First-principles data

We ran r²SCAN on the Mg_Si–Ti_Si center in beta-Si₃N₄ in P6₃/m (charge -2, C1 symmetry, local vibrational mode: the highest of 4, mostly of atoms other than the defect's Mg) and found that its share of the mode's kinetic energy (on an N 1.94 Å from the defect's Mg, the higher in share of 2 such) is 0.69, its share of the mode's kinetic energy (on a nearby Si, the higher in share of 2 such) is 0.09, its share of the mode's kinetic energy (on a nearby Si, the lower in share of 2 such) is 0.07 and its share of the mode's kinetic energy (on an N 1.94 Å from the defect's Mg, the lower in share of 2 such) is 0.03.

We ran one-shot HSE06 on r²SCAN+rVV10 orbitals and geometries on a free-standing (100) film of 5 cation layers cut from antipolar orthorhombic (Pbca) Hf0.5Zr0.5O2 (indexed on a 10.0 × 5.2 × 5.1 Å cell, Hf and Zr in alternate planes, bare) (remark: this method missed its lab check; the k-mesh can miss a band edge) and found that its ionisation energy (from the bulk band edge, face with the higher vacuum level) is 8.86 eV and its ionisation energy (from the bulk band edge, face with the lower vacuum level) is 8.58 eV.

When a Cl atom (in CH3AlCl; bonded to Al) of reacted AlMe2Cl (split into CH3AlCl (on O) and CH3 (on O)) on bare amorphous InGaZnO₄ substrate (surface coverage 0.86 nm⁻²) is calculated with r²SCAN on r²SCAN+rVV10 geometries (remark: one small patch, and a learned potential made the glass; other products may be lower), the Bader charge of Cl (ground state) is -0.81 e, the Bader charge of Cl (with the core hole, counting its charge) is -0.03 e and the adsorbate's gain of Bader electrons with the core hole (which overstates the charge transfer) is 0.14.

We ran RPBE on r²SCAN geometries on dissolved Mg in TaSi2 in P6222 (rich limits set by the pure elements or spontaneous vacancies, ignoring other compounds) (remark: not checked against measurements) and found that its equilibrium activation energy of diffusion as an interstitial, from its most stable site (Ta-rich) is 5.54 eV and its equilibrium activation energy of diffusion as an interstitial, from its most stable site (Si-rich) is 4.90 eV.

We ran B3LYP-D4/C-PCM with no outer waters on [NiF₃(H₂O)₃]⁻(aq) (triplet state, octahedral geometry) and found that its O-H bond length of the most positive H is 0.971 Å, its zero-point energy is 203.3 kJ/mol and its coordination number of Ni is 6.

We ran HSE06 ΔSCF on r²SCAN+rVV10 geometries on a Si atom (in Cl2H2NSi; bonded to N and 2 Cl, and to O of the surface) of the adsorbed product of the step O-SiCl3* + NH3 → O-SiCl2(NH2)* + HCl (earlier: SiCl4 binds at O-H and loses Cl as HCl) on α-cristobalite SiO2(101) with 4.9 single silanols per nm² (coverage 0.61 per nm²) (remark: not checked against measurements; the product may have lower forms) and found that its core-level Si 2p3/2 binding-energy shift (relative to Si bonded to 4 Cl in gaseous SiCl4) is -1.24 eV.

We ran r²SCAN on an O atom (bonded to 1 In, 1 Ga and 1 Zn; to 1 In, 1 Ga and 2 Zn without the defect; 2.06 Å from the defect) at interstitial H (charge +1; as a hydroxyl; nearest metals In at 2.5 Å, Zn at 2.5 Å, Zn at 2.5 Å, Ga at 2.9 Å and In at 3.2 Å) in a-In–Ga–Zn–O with cation ratio In:Ga:Zn = 1:1:2 (remark: such values missed their lab check; a learned potential made the glass; the sign means little, as η is near 1) and found that its quadrupole coupling C_Q of ¹⁷O is 4.28 MHz and its field-gradient asymmetry η is 0.90.

We ran HSE06 on r²SCAN geometries on an In atom (bonded to 5 O; 3.25 Å from the defect) at interstitial H (charge -1; as a hydroxyl; nearest metals Zn at 2.4 Å, Zn at 2.6 Å, Zn at 2.7 Å, Zn at 2.7 Å and Zn at 2.9 Å) in a-InZnO (In:Zn = 1:1) (remark: such values missed their lab check, which had only other elements; a learned potential made the glass; it may ionize in a larger cell; metals trap two of the electrons, and in HSE06 such forms are almost never as stable as charge +1; includes a lasting rearrangement of the glass) and found that its quadrupole coupling C_Q of ¹¹⁵In is -210 MHz.

When a singly coordinated O bonded to one Hf near the a-HfO₂/monolayer WSe₂ interface (1.3 Å deep in a-HfO₂, measured from interface 1) is calculated with HSE06+D3(BJ) (remark: one site in one model; this method missed its lab check), the transition level above valence band of monolayer WSe2 (+1/-1) is 0.15 eV, the transition level below conduction band of monolayer WSe2 (+1/-1) is 1.60 eV, the transition level above valence band of amorphous HfO2 (+1/-1) is 2.51 eV and the transition level below conduction band of amorphous HfO2 (+1/-1) is 3.05 eV.

When O migration by the interstitial mechanism in Ni3Al in Pm-3m (under 1 bar of O2, as if the solution stayed dilute and no compound formed) is calculated with r²SCAN + harmonic transition-state theory (remark: not checked against measurements; run without spin, though r2SCAN would give the crystal moments), the log10 of the permeability in atoms/(m s) (800 °C) is 15.6.

When V₃Ga₂N in P4₁32 (cell and coordinates from the r²SCAN meta-GGA) is calculated with HSE06 + Boltzmann transport with a constant relaxation time (remark: the same calculation in r2SCAN missed its lab check on Hall coefficients for a constant mean free path; a lower, magnetic state may exist; the mean Hall coefficient's sign depends on the scattering that is assumed), the ordinary weak-field Hall coefficient at 295 K (negative if electron-like) is -13.0 ×10⁻¹⁰ m³/C.

We ran r²SCAN+rVV10 on a surface O atom (bonded to 2 H and Hf; donating 2 H bonds to O; 1.2 Å below the adsorbate-free surface's top heavy atom) beside reacted CF3COOH (split into C2F3O2 (on Hf) and H (on O)) on OH-terminated amorphous HfO₂ (6.7 OH nm⁻²) (surface coverage 0.84 nm⁻²) (remark: one small patch, and a learned potential made the glass; other products may be lower) and found that its shortest bond length O-H is 0.97 Å, its longest bond length O-H is 1.02 Å, its bond length O-Hf is 2.17 Å and its shortest hydrogen-bond length from H to its acceptor (donated to O) is 1.57 Å.

We ran r²SCAN on Gaᵢ in zincblende Si₀.₅Ge₀.₅ (ordered alloy, at the energy minimum of the migration path) (remark: not checked against measurements) and found that its relaxation volume (charge +1, Fermi level at the valence band top) is 17.8 Å³ and its relaxation volume (charge +1, Fermi level at the conduction band bottom) is 15.0 Å³.

When Zr₅Sn₄ in P6₃/mcm (cell and coordinates from the r²SCAN meta-GGA) is calculated with PBEsol + Boltzmann transport with a constant relaxation time (remark: the same calculation in r2SCAN missed its lab check on Hall coefficients for a constant mean free path; so anisotropic that a polycrystal's value can lie far from the mean), the ordinary weak-field Hall coefficient at 295 K (negative if electron-like) (field along a) is -0.228 ×10⁻¹⁰ m³/C, the ordinary weak-field Hall coefficient at 295 K (negative if electron-like) (field along c) is 9.59 ×10⁻¹⁰ m³/C and the ordinary weak-field Hall coefficient at 295 K (negative if electron-like) (averaged over directions) is 3.04 ×10⁻¹⁰ m³/C.

When Ca on Si's site in 3C-SiC in F-43m (charge +1, 3 unpaired electrons) is calculated with r²SCAN, the displacement of Ca from the lattice site is 0.03 Å.

We ran transition-state theory on rev-vdW-DF2//r²SCAN+rVV10 on the reaction Mo(C6H6)2 → Mo(C6H6)* + C6H6 at a full inhibitor layer of bis(dimethylamino)dimethylsilane (bound by SiMe2(NMe2)2 + H* → SiC4H12N* + C2H7N; 1.8 per nm²), less one molecule per cell, on amorphous Al₂O₃ surface with an OH density of 7.2 nm⁻² (1.11 nm² supercell, gas pressure 10 Pa) (remark: not checked against measurements; a structure isn't fully relaxed; from a constrained structure, not a true saddle; one patch of a glass that a learned potential made; the slab has a lower form; the true top may be higher; with estimated vibrations) and found that its log10 of the net rate per site in s⁻¹, ignoring competing reactions (150 °C) is -18.5, its log10 of the net rate per site in s⁻¹, ignoring competing reactions (250 °C) is -14.3 and its log10 of the net rate per site in s⁻¹, ignoring competing reactions (350 °C) is -11.5.

When an isolated Co⁰–In⁰ atom pair (zero of energy at infinitely separated atoms, lowest electronic state obtained) is calculated with scalar-relativistic PBE0 (remark: not checked against measurements), the interaction energy (1.3 Å apart) is 40.65 eV, the interaction energy (1.4 Å apart) is 26.17 eV, the interaction energy (1.5 Å apart) is 16.91 eV, the interaction energy (1.6 Å apart) is 10.51 eV, the interaction energy (1.8 Å apart) is 3.682 eV and the interaction energy (2 Å apart) is 0.521 eV.

We ran PBE0-D3(BJ) on the gas-phase reaction Zr(N(CH3)2)3Cp → Zr(N(CH3)2)3 + Cp (remark: not checked against measurements) and found that its reaction enthalpy at 298 K is 391.7 kJ/mol and its reaction entropy at 298 K and 1 bar is 205 J/(mol K).

We ran PBEsol on monoclinic (P21/c) ZrO2 with La on 12.5% of the cation sites and compensating vacancies on 3.12% of the O sites, with the dopants clustered on neighbouring sites (no applied stress or strain, modeled with a Zr₂₈La₄O₆₂ cell) (remark: not checked against measurements; the polar phase is strongly distorted; a more distorted form of the stress-free monoclinic phase is lower) and found that its energy relative to the polar Pca21 phase is -11.2 meV per formula unit.

We ran harmonic transition-state theory on optB88-vdW//rev-vdW-DF2 on the reaction MoOI4* → MoI4* + O* on Mo(321) (remark: the same calculation in rev-vdW-DF2 missed its lab check on barriers; only an estimate, as no saddle converged; further bonds break past the saddle) and found that its log10 of the forward rate constant in s⁻¹ (200 °C) is 11.3, its log10 of the forward rate constant in s⁻¹ (300 °C) is 11.5, its log10 of the forward rate constant in s⁻¹ (400 °C) is 11.7, its log10 of the backward rate constant in s⁻¹ (300 °C, per site at unit coverages) is 9.0 and its log10 of the reaction probability per collision from the gas (300 °C) is 0.0.

We ran PBEsol on the band of the symmetric C-H stretch of CH3 bonded to C (one mode per cell) at the reacting site after the step EtSH → SEt* + H* (EtSH dissociates at a bond to H) on bare Co(0001) (0.8 nm² cell) (remark: such values missed their lab check in r2SCAN+rVV10; the product may have lower forms) and found that its harmonic wavenumber is 2943 cm-1.

We ran r²SCAN+rVV10 on a free-standing (100) film of 8 cation layers cut from cubic (Fm-3m) ZrO2 (bare, held to its symmetry) (remark: not checked against measurements; keeps its phase only while its symmetry is held) and found that its mean cation Bader charge in cation layer 1 (counted from the surface, mean of both faces) is 2.57 e, its mean cation Bader charge in cation layer 2 (counted from the surface, mean of both faces) is 2.70 e, its mean cation Bader charge in cation layer 3 (counted from the surface, mean of both faces) is 2.71 e and its mean cation Bader charge in cation layer 4 (counted from the surface, mean of both faces) is 2.71 e.

When gaseous BH (name: boron monohydride) is calculated with ωB97M-V//ωB97X-D3(BJ) (remark: not checked against measurements; more diffuse functions might bind the anion more), the adiabatic electron affinity is 0.14 eV and the anion vertical detachment energy is 0.13 eV.

We ran HSE06 on r²SCAN geometries on an O atom (neighbours Ga at 1.95 Å (which has 4 O), In at 2.11 Å (5 O), In at 2.21 Å (5 O), In at 2.35 Å (6 O); 2.15 Å from the defect) at an O vacancy (charge +1; the missing O was bonded to 4 In; nearest metals In at 2.1 Å, In at 2.2 Å, In at 2.4 Å, In at 2.5 Å and Ga at 3.4 Å) in a-InGaO (In:Ga = 2:1) (remark: not checked against measurements; a learned potential made the glass; it may ionize in a larger cell; this form is never the stable one in HSE06) and found that its isotropic ¹⁷O hyperfine coupling is -79.8 MHz, its principal ¹⁷O hyperfine value (smallest in size) is -72.4 MHz, its principal ¹⁷O hyperfine value (middle in size) is -73.6 MHz and its principal ¹⁷O hyperfine value (largest in size) is -93.3 MHz.

We ran DD-r²SCAN on Cu_Ga in α-GaN (spin-polarized, total moment 2 μB at charge state 0 and 1 μB at charge state -1) (remark: such values missed their lab check) and found that its vertical emission energy if radiative (electron capture at charge 0) is 1.96 eV, its vertical photoionization energy (electron release from charge -1) is 2.86 eV, its vertical emission energy if radiative (hole capture at charge -1) is 0.83 eV and its vertical photoionization energy (hole release from charge 0) is 1.73 eV.

We ran r²SCAN-D4//ωB97X-D3(BJ) on gaseous W(CF3)Cl5 (name: pentachloro(trifluoromethyl)tungsten) (remark: not checked against measurements) and found that its vertical ionization energy is 9.98 eV, its adiabatic ionization energy is 9.01 eV, its vertical electron affinity is 3.43 eV, its adiabatic electron affinity is 3.96 eV and its anion vertical detachment energy is 4.11 eV.

We ran transition-state theory on rev-vdW-DF2 on r²SCAN+rVV10 geometries on one Xe atom in non-crystalline silicon oxycarbide containing 9 atom % C but no H (simulation cell Si₄₂C₁₀O₆₄) (remark: not checked against measurements; the glass is a bond-switching model; uncertain by an order of magnitude or more; a real film may be far more permeable; in some cells the top is approximate, as no saddle converged) and found that its log10 of the permeability in mol/(m s Pa) (dilute gas, 200 °C, median over 5 cells) is -37.5, its log10 of the permeability in mol/(m s Pa) (dilute gas, 400 °C, median over 5 cells) is -30.6 and its log10 of the permeability in mol/(m s Pa) (dilute gas, 900 °C, median over 5 cells) is -23.6.

When the reaction H2(g) + Cl* → H* + HCl(g) (exchange with a surface group; the two bonds swap partners) at a surface Si atom that is rebonded to a step on stepped Cl-covered Si(001)-(2×1) with SB steps of the rebonded type (A = 4.73 nm² per surface cell) is calculated with transition-state theory on ωB97M-V//r²SCAN+rVV10 with a CCSD(T) cluster correction (remark: not checked against measurements), the log10 of the rate of crossing the barrier in s⁻¹ (from the gas at 1 Torr, per free site, 400 °C) is -11.4, the log10 of the rate of crossing the barrier in s⁻¹ (from the gas at 1 Torr, per free site, 600 °C) is -7.7, the log10 of the rate of crossing the barrier in s⁻¹ (from the gas at 1 Torr, per free site, 800 °C) is -5.5 and the log10 of the rate of crossing the barrier in s⁻¹ (from the gas at 1 Torr, per free site, 1000 °C) is -3.9.

When an unsupported (010) thin film of brookite-phase TiO₂ with 4 cation layers (indexing cell: 9.2 × 5.4 × 5.1 Å, adsorbates: none) is calculated with r²SCAN on r²SCAN+rVV10 geometries (remark: not checked against measurements), the surface energy (mean of both faces) is 1.1 J/m2 and the magnitude of the difference between its faces' vacuum levels is 0.00 eV.

We ran r²SCAN on an ordered alloy with As substituting for 1 of 8 N atoms in AlN in P6₃mc (wurtzite, charge-neutral Al₈N₇As supercell, space group P3m1, uniaxial tension along [0001], other stress components relaxed) and found that its distance between the Al-N neighbours that the load stretches most (at 10% tensile strain) is 2.225 Å, its distance between the Al-N neighbours that the load stretches most (at 11.2% tensile strain) is 2.364 Å and its distance between the Al-N neighbours that the load stretches most (at 11.9% tensile strain) is 2.472 Å.

When the gas-phase dissociation SiH2Et2⁺ → SiH2Et + C2H5⁺ is calculated with ωB97M-V//ωB97X-D3(BJ) (remark: not checked against measurements), the dissociation energy at 0 K is 2.41 eV.

We ran r²SCAN on N on an interstitial site at the (211) twin boundary in C11b-structured MoSi₂ (1 solute atom per 0.85 nm²) (remark: not checked against measurements) and found that its Rice-Wang change in the work of separation per solute atom (negative if embrittling) (solute left where the cleavage finds it) is -1.15 eV, its change in the work of separation per area (solute left where the cleavage finds it) is -0.22 J/m² and its free-surface segregation energy from an interstitial site in bulk MoSi2 (negative if bound) (solute left where the cleavage finds it) is -3.42 eV.